Calculated properties

At the r2SCAN level, an O atom (bonded to 2 Ga and 1 Zn; 2.92 Å from the defect) at an O vacancy (charge 0; the missing O was bonded to 2 In and 1 Ga; nearest metals In at 2.4 Å, In at 2.5 Å, Ga at 3.1 Å, Ga at 3.4 Å and In at 3.5 Å) in InGaZnO$_4$ in a low-density amorphous state at 5.24 g/cm³ (remark: such values missed their lab check; a learned potential made the glass) shows a ¹⁷O C_Q of 4.46 MHz and a η$_Q$ of 0.45.